Compound	Space group	System	Functional	Remark	Result
Fe6Co6PtNi	P4mm	-	DFT-LDA	-	average DOS within approximately ±0.4 eV of the Fermi level 0.995 states/eV per atom; spin polarization near the Fermi level -59.42 %; largest local magnetic moment (spin contribution) 2.712 μB
ordered TaWS₂.₅Se₁.₅	Cm	+4.5% (100) biaxial strain	PBE+D3(BJ)	-	average DOS within approximately ±0.4 eV of the Fermi level 0.393 states/eV per atom; total energy per atom referenced to zero strain 54.98 meV/atom; mean in-plane stress (negative in compression) 9.721 GPa
TiW₂NbO₈	Pmmm	-	DFT (PBEsol)	-	average DOS within approximately ±0.4 eV of the Fermi level 0.484 states/eV per atom
InB₅As₆	Amm2	-	GFN1-xTB (tight binding)	doubtful: it relaxed to a cell whose proportions differ from the given one's by over 8%	average DOS within approximately ±0.4 eV of the Fermi level 0.124 states/eV per atom
Sr2TiRuO6	P4/mbm	-2% biaxial strain in the (001) plane	DFT (PBE)	-	average DOS within approximately ±0.4 eV of the Fermi level 0.293 states/eV per atom; spin polarization near the Fermi level -3.27 %; largest local magnetic moment (spin contribution) 0.799 μB; total energy per atom referenced to zero strain 9.357 meV/atom; mean in-plane stress (negative in compression) -6.021 GPa
HfZr₂Ti₃N₆	P3m1	-	DFT (PBEsol)	-	average DOS within approximately ±0.4 eV of the Fermi level 0.376 states/eV per atom
TaMoN2	P-6	+1% uniaxial strain along [11-20]	DFT (PBE)	-	average DOS within approximately ±0.4 eV of the Fermi level 0.470 states/eV per atom; total energy per atom referenced to zero strain 0.999 meV/atom; σ_uniaxial (tensile > 0) 2.877 GPa
CdSe (cadmium selenide)	Fm3̄m	NaCl-type starting structure	r2SCAN+D4	doubtful	average DOS within approximately ±0.4 eV of the Fermi level 0.089 states/eV per atom
HfTaMoC3	P-3m1	at 5 GPa	SCAN	-	average DOS within approximately ±0.4 eV of the Fermi level 0.330 states/eV per atom
Pt2NiCu9	P4/mmm	-1% biaxial strain in the (110) plane	PW91	doubtful	average DOS within approximately ±0.4 eV of the Fermi level 0.457 states/eV per atom
NbWMo₂S₈	Imm2	-0.5% (010) biaxial strain	vdW-DF	-	average DOS within approximately ±0.4 eV of the Fermi level 0.243 states/eV per atom; total energy per atom referenced to zero strain 0.734 meV/atom; mean in-plane stress (negative in compression) -1.173 GPa
WAsI	Pm	-	r2SCAN+rVV10	-	average DOS within approximately ±0.4 eV of the Fermi level 0.446 states/eV per atom